First-principles data

r2SCAN meta-GGA gives calcium iron oxide (Ca2Fe3O8) (No. 2) an energy of the lowest non-ferromagnetic order relative to the ferromagnetic state of -165 meV per magnetic atom. r2SCAN+U gives Fe3O4 (I41/amd) an energy of the lowest non-ferromagnetic order relative to the ferromagnetic state of -104.3 meV per magnetic atom. r2SCAN+rVV10 gives MnNi6GeTe (Cmcm) (remark: the magnetic order is undecided) an energy of the lowest non-ferromagnetic order relative to the ferromagnetic state of 0.0 meV per magnetic atom. r2SCAN+U gives V2SiO5 (No. 70) an energy of the lowest non-ferromagnetic order relative to the ferromagnetic state of -101 meV per magnetic atom. r2SCAN+U gives manganese vanadium oxide (Mn2VO5) (No. 15) an energy of the lowest non-ferromagnetic order relative to the ferromagnetic state of -12 meV per magnetic atom. r2SCAN meta-GGA gives Mn2O(CN2) (C2) an energy of the lowest non-ferromagnetic order relative to the ferromagnetic state of -158 meV per magnetic atom. r2SCAN+U gives CoVSiO5 (No. 9) an energy of the lowest non-ferromagnetic order relative to the ferromagnetic state of -4 meV per magnetic atom. r2SCAN+U gives MnPtO4 (I41md) an energy of the lowest non-ferromagnetic order relative to the ferromagnetic state of -18 meV per magnetic atom. r2SCAN meta-GGA predicts that niobium vanadium oxide (NbV2O6) (No. 136) has an energy of the lowest non-ferromagnetic order relative to the ferromagnetic state of 35.8 meV per magnetic atom. r2SCAN+U+rVV10 gives Cs2Cr2Cl5F (No. 9) an energy of the lowest non-ferromagnetic order relative to the ferromagnetic state of -12 meV per magnetic atom. r2SCAN+U predicts that potassium nickel fluoride (K2NiF5) (No. 123) has an energy of the lowest non-ferromagnetic order relative to the ferromagnetic state of -81 meV per magnetic atom. r2SCAN+U predicts that magnesium vanadium oxide (Mg2VO3) (No. 12) has an energy of the lowest non-ferromagnetic order relative to the ferromagnetic state of -195 meV per magnetic atom. r2SCAN meta-GGA gives Mn3SiN4 (No. 121) an energy of the lowest non-ferromagnetic order relative to the ferromagnetic state of -248 meV per magnetic atom. r2SCAN+rVV10 gives barium calcium thallium antimonide (Ba4CaTl2Sb) (No. 140) an energy of the lowest non-ferromagnetic order relative to the ferromagnetic state of 61 meV per magnetic atom. r2SCAN+rVV10 predicts that Co2(PO4)F (No. 141) has an energy of the lowest non-ferromagnetic order relative to the ferromagnetic state of -21 meV per magnetic atom. r2SCAN+U predicts that Ag2TiF7 (P21) has an energy of the lowest non-ferromagnetic order relative to the ferromagnetic state of -46 meV per magnetic atom.